Task: estimate the harmonic transition-state theory on rev-vdW-DF2 result for the surface reaction CH3CH2I_ads → CH2CH2I_ads + H_ads on Ir(111) with 2.9 × 10¹⁴ cm⁻² of preadsorbed CH2CHCH2 (periodic surface cell of 1.03 square nanometres) (remark: this method missed its lab check on clean surfaces' barriers; the layer rearranges into a higher form than its reference, and a lower one may exist; any barrier to entering the layer is left out; further bonds break past the saddle).
Answer: log10 γ (reaction probability per gas-phase collision with the surface, no blocking by the layer, 300 °C) 0.0

Q: What does harmonic transition-state theory on r²SCAN+rVV10//rev-vdW-DF2 give for the surface reaction CH3CH2OH_ads → CH3CHOH_ads + H_ads on Mo(110) with 1.7 × 10¹⁴ cm⁻² of preadsorbed C6H6 (periodic surface cell of 1.75 square nanometres) (remark: the same calculation in rev-vdW-DF2 missed its lab check on clean surfaces' barriers; any barrier to entering the layer is left out)?
A: The log10 γ (reaction probability per gas-phase collision with the surface, no blocking by the layer, 300 °C) is -1.2.